Computed values

Calculations on PbHfN2 [P4/nmm, no. 129] with HSE06 yield a mean electron mass of 0.23 electron masses.
Calculations on K2Ga2As3 [P21/c] with r2SCAN yield a mean electron mass of 0.19 electron masses.